First-principles data

DD-r2SCAN predicts that N_O in HfO2 [Pca21, #29] (O site, CN = 3 (Hf), d_avg = 2.10 Å, M = 1 μB (q = +2), 0 μB (q = +1), metastable at q = +1) (remark: such values missed their lab check) has an Eem for electron capture at q = +2 (vertical, if radiative) of 3.06 eV, a Franck-Condon photoionization energy for electron release from charge +1 of 5.63 eV, a vertical emission energy for recombination of a valence band hole with the defect in charge state +1 of 1.25 eV and an E_abs for hole photoemission to the valence band from q = +2 (vertical) of 3.81 eV. transition-state theory on rev-vdW-DF2//r2SCAN+rVV10 gives the reaction O-Si(OEt)3* + H2O2 → O-Si(OEt)2(OOH)* + EtOH (co-reactant's ligand exchange; following O-H* + Si(OEt)4 → O-Si(OEt)3* + EtOH; the grafted Si is bonded to one O of the surface) on α-cristobalite SiO2(101) surface with 4.9 single silanol groups/nm² (1.63 nm² supercell) (remark: r2SCAN+rVV10 missed its lab check on barriers; a lower path may exist) a log10(kf/s⁻¹) at 300 °C starting from the adsorbed pre-reaction complex of 2.8 and a log10(kf/s⁻¹) at 400 °C starting from the adsorbed pre-reaction complex of 4.2. DD-r2SCAN gives Be_Al in α-Al2O3 [R-3c, #167] (spin-polarized, total moment 2 μB at charge state +1 and 1 μB at charge state 0) (remark: such values missed their lab check) a full width at half maximum of the emission band at 0 K for electron capture at charge +1 of 0.79 eV. rev-vdW-DF2 predicts that the band of the symmetric C-H stretch of CH2 bonded to C and Ir (mixed with the antisymmetric C-H stretch of CH3 bonded to C; one mode per cell) at the reacting site after the step ZnEt2 → ZnEt* + Et* on bare Ir(111) surface (cell area 1.0 nm²) (remark: the product may have lower forms) has an average interatomic distance in the bonds that stretch of 1.103 Å. HISS predicts that Al on Si's site in 3C-SiC [F-43m] (net spin 1 μB at charge 0 and 0 μB at charge -1) (remark: this method missed its lab check) has a (0/−1) thermodynamic transition level above the valence band edge of 0.34 eV and a (0/−1) thermodynamic transition level below the conduction band edge of 2.41 eV. In experiments on SiC (3C, F-43m), the defect level above the valence band is 270 meV (for Al, acceptor, shallowest site) and the defect level above the valence band is 200 meV (for Al, acceptor, approximate value, Hall effect).